r2SCAN gives Zr2Ni9Cu (space group P4/mmm) an E_f of -0.24 eV per atom.

r²SCAN+rVV10 predicts that C26H32CaN2O14P2 (space group P-1) has an E_f of -0.61 eV per atom.

r2SCAN predicts that BaMg2Rh (space group Cmcm) has an E_f of -0.30 eV per atom.

r²SCAN+rVV10 gives C3H6N6O (space group P21/c) an E_f of 0.06 eV per atom.

r²SCAN+rVV10 predicts that C2H2N6 (space group P21/c) has an E_f of 0.28 eV per atom.

r2SCAN predicts that Mg2Zr2Pt3 (space group R3m) has an E_f of -0.96 eV per atom.

r2SCAN predicts that GaZr4S8 (space group F-43m) has an E_f of -1.62 eV per atom.

r2SCAN predicts that NaIrF6 (space group C2/m) has an E_f of -2.07 eV per atom.

r²SCAN+U predicts that Ag3PuCl6 (space group R-3) has an E_f of -1.33 eV per atom.

r2SCAN predicts that CsLiCdF4 (space group P21/m) has an E_f of -2.78 eV per atom.

r²SCAN+rVV10 predicts that CaPb2I6 (space group R-3m) has an E_f of -1.10 eV per atom.

r²SCAN+U predicts that RbFeCl3·2H2O (space group Pcca) has an E_f of -1.36 eV per atom.

r2SCAN predicts that Rh2CrSn (space group I4/mmm) has an E_f of -0.41 eV per atom.

r2SCAN predicts that CaGaSi (space group P-6m2) has an E_f of -0.53 eV per atom.

r2SCAN predicts that K2LiIF6 (space group P-1) has an E_f of -2.37 eV per atom.

r²SCAN+rVV10 predicts that Na3RuCl7 (space group Cm) has an E_f of -1.46 eV per atom.

r²SCAN+rVV10 predicts that Cu2GeSiTe4 (space group Fmm2) has an E_f of 0.00 eV per atom.

r2SCAN predicts that Pa2GeAs3 (space group P-4m2) has an E_f of -0.97 eV per atom.

r²SCAN+rVV10 gives 1T-palladium disulfide (space group P-3m1) an E_f of -0.25 eV per atom. Measurements on PdS2 (Pbca) find a formation enthalpy of -81.2 kJ/mol (298 K).

r2SCAN gives YCu2F8 (space group I422) an E_f of -2.64 eV per atom.

r2SCAN gives ZrCoSi (space group P4/nmm) an E_f of -0.80 eV per atom.

r2SCAN predicts that CePS (space group Pnma) has an E_f of -1.83 eV per atom.

r2SCAN predicts that Rb3(B12H12)Cl (space group R-3m) has an E_f of -0.55 eV per atom.

r2SCAN predicts that Ba3Pd4Cu4 (space group I-43m) has an E_f of -0.30 eV per atom.

r2SCAN predicts that Ba3Cu2O4F2 (space group I4/mmm) has an E_f of -2.47 eV per atom.

r2SCAN gives Ba2HgF6 (space group Immm) an E_f of -3.29 eV per atom.

r2SCAN predicts that AgHg(SO4)2 (space group C2/m) has an E_f of -1.05 eV per atom.

r2SCAN predicts that LaRh6Ge3Si (space group P-6m2) has an E_f of -0.87 eV per atom.

r2SCAN gives Ca3PuN4 (space group C2/m) an E_f of -1.27 eV per atom.

r2SCAN predicts that Ca2MnPt3Ge4 (space group P-4m2) has an E_f of -0.76 eV per atom.

r2SCAN predicts that Hf2ON2 (space group C2/c) has an E_f of -2.40 eV per atom.

r2SCAN gives Co2Ta9S6 (space group P-62m) an E_f of -0.83 eV per atom.